Relaxed structures from a DFT study of an ordered monolayer of the sulfonic acid C10H5F17O3S (R-SO3H → RSO3* + H*, R = 1H,1H,2H,2H-perfluorodecyl, H* on a surface anion) on bare Cu2O(111)

They can include metastable forms, forms that only their symmetry keeps from distorting, and reference structures, such as a clean host or a free molecule. Many lattices were held, and may come from another functional. Learned potentials proposed many of the starting structures, and made any amorphous part.

A slab (20 C, 48 Cu, 34 F, 10 H, 30 O and 2 S atoms), relaxed in rev-vdW-DF2 with the first 36 atoms held:
144
Lattice="8.9736 5.1809 0 0 10.3618 0 0 0 42" pbc="T T F"
O 0.509 6.92 1
O 6.491 6.92 1
O 3.5 12.101 1
Cu 1.951 7.784 1.627
Cu 7.934 7.784 1.627
Cu 4.942 12.965 1.627
Cu 2.124 2.662 1.716
Cu 0.387 5.258 1.687
Cu 6.369 5.258 1.687
Cu 5.116 7.843 1.716
Cu 3.378 10.439 1.687
Cu 8.107 13.024 1.716
O 0.505 3.472 2.111
O 3.496 8.653 2.111
O 6.487 13.834 2.111
Cu 3.972 4.684 2.224
Cu 0.98 9.865 2.224
Cu 6.963 9.865 2.224
O 2.842 5.576 3.472
O 8.824 5.576 3.472
O 5.833 10.757 3.472
Cu 0.05 3.676 3.914
Cu 6.032 3.676 3.914
Cu 3.041 8.857 3.914
Cu 1.334 1.229 4.211
Cu 1.334 6.399 4.158
Cu 4.325 6.41 4.211
Cu 7.316 6.399 4.158
Cu 4.325 11.579 4.158
Cu 7.316 11.591 4.211
Cu 2.772 3.872 4.253
Cu 5.763 9.053 4.253
Cu 8.754 14.234 4.253
O 2.842 2.11 4.836
O 5.833 7.291 4.836
O 8.824 12.472 4.836
O 8.702 9.021 5.726
O 5.733 3.827 5.763
O 2.76 9.012 5.76
Cu 4.256 4.689 6.533
Cu 7.225 4.689 6.518
Cu 2.758 7.284 6.507
Cu 8.742 7.307 6.534
Cu 1.267 9.88 6.507
Cu 4.242 9.885 6.535
Cu 5.734 12.478 6.548
Cu 1.199 4.702 6.561
Cu 7.266 9.881 6.617
Cu 2.765 2.115 6.694
Cu 5.851 7.291 6.7
Cu 8.689 12.394 6.67
O 2.748 5.55 7.234
O 8.731 5.56 7.229
O 5.739 10.752 7.284
O 2.619 2.158 8.545
O 8.597 12.328 8.498
Cu 0.995 3.148 8.62
O 5.934 7.385 8.565
Cu 7.609 8.261 8.641
Cu 1.226 8.039 8.733
Cu 4.299 8.175 8.823
Cu 8.695 10.385 8.762
Cu 2.696 10.67 8.809
Cu 5.838 5.59 8.935
Cu 7.11 13.333 8.894
Cu 4.186 3.064 8.962
Cu 8.895 5.265 9.078
Cu 2.373 5.47 9.067
Cu 5.425 10.915 9.126
O 2.72 8.899 9.27
O 5.697 3.903 9.516
O 8.537 10.672 10.82
O 2.036 5.519 10.922
O 0.24 10.136 10.947
O 5.208 10.999 10.99
H 0.239 9.178 11.21
H 1.145 10.472 11.207
O 2.777 10.955 11.356
S 0.748 6 11.551
O 4.008 2.682 11.749
O 0.736 7.436 11.796
S 4.041 11.594 11.758
H 8.85 8.578 12.139
H 1.566 3.2 12.693
C 0.588 3.639 12.946
H 3.508 9.129 12.974
C 0.707 5.158 13.125
H 5.284 9.089 13.14
F 7.893 6.316 13.35
C 4.392 11.058 13.431
C 4.362 9.534 13.543
H 8.805 10.766 13.638
F 1.11 0.97 13.701
H 1.616 5.447 13.667
H 5.368 11.491 13.699
H 3.611 11.53 14.046
C 0.055 3.028 14.227
C 8.907 6.653 14.203
F 5.14 6.984 14.527
F 2.928 7.192 14.458
F 7.772 8.721 14.5
F 0.046 9.008 14.611
C 4.195 9.107 14.988
F 6.93 4.409 15.088
C 4.065 7.564 15.142
F 0.866 3.364 15.294
F 3.06 9.685 15.521
C 8.224 14.831 15.519
C 8.659 5.982 15.597
F 4.013 4.802 15.673
F 5.261 9.525 15.76
F 8.235 11.92 15.907
F 7.685 6.677 16.248
F 0.841 0.884 16.32
F 2.068 5.599 16.392
C 3.973 7.003 16.608
C 3.406 5.536 16.656
F 6.352 12.744 16.749
C 7.701 12.65 16.938
C 8.336 14.088 16.901
F 3.214 2.653 17.07
F 5.219 7.028 17.16
F 0.684 8.784 17.211
F 3.157 7.798 17.354
F 7.708 9.665 17.359
F 7.727 4.497 17.848
C 3.615 4.8 18.028
C 2.855 3.427 18.14
F 1.512 3.662 18.093
F 4.95 4.573 18.186
F 5.942 10.545 18.335
C 7.952 11.873 18.279
C 7.288 10.458 18.368
F 0.317 6.511 18.456
F 2.873 10.764 18.546
F 3.181 5.621 19.029
F 7.465 12.619 19.315
F 1.093 1.34 19.438
C 3.141 2.619 19.45
F 7.655 9.895 19.543
C 2.436 11.582 19.527
F 4.481 12.755 19.573
F 2.715 3.355 20.518
F 2.741 11.026 20.722

A slab (32 Cu and 16 O atoms), relaxed in rev-vdW-DF2 with the first 24 atoms held:
48
Lattice="0 10.3618 0 -5.9824 0 0 0 0 42" pbc="T T F"
O -2.482 1.739 1
O -5.474 6.92 1
Cu -1.04 2.603 1.627
Cu -4.031 7.784 1.627
Cu -2.604 0.077 1.687
Cu -3.858 2.662 1.716
Cu -5.595 5.258 1.687
Cu -0.867 7.843 1.716
O -5.477 3.472 2.111
O -2.486 8.653 2.111
Cu -2.011 4.684 2.224
Cu -5.002 9.865 2.224
O -0.15 0.395 3.472
O -3.141 5.576 3.472
Cu -5.933 3.676 3.914
Cu -2.941 8.857 3.914
Cu -4.649 1.229 4.211
Cu -1.657 1.218 4.158
Cu -4.649 6.399 4.158
Cu -1.658 6.41 4.211
Cu -3.211 3.872 4.253
Cu -0.219 9.053 4.253
O -3.14 2.11 4.836
O -0.149 7.291 4.836
O -0.271 3.798 5.761
O -3.205 8.978 5.769
Cu -1.78 4.715 6.385
Cu -1.677 9.882 6.379
Cu -0.223 2.086 6.509
Cu -4.751 4.656 6.458
Cu -3.232 7.264 6.512
Cu -4.695 9.851 6.461
Cu -3.123 1.887 6.693
Cu -0.273 7.063 6.688
O -0.183 0.357 7.192
O -3.284 5.536 7.191
O -3.09 1.551 8.545
O -0.386 6.734 8.538
Cu -2.869 4.421 8.684
Cu -0.605 9.607 8.687
Cu -4.58 2.547 9.045
Cu -0.322 4.939 9.05
Cu -4.877 7.728 9.044
Cu -1.558 2.438 9.114
Cu -1.916 7.622 9.104
Cu -3.154 10.118 9.051
O -0.092 3.283 9.776
O -3.382 8.462 9.774
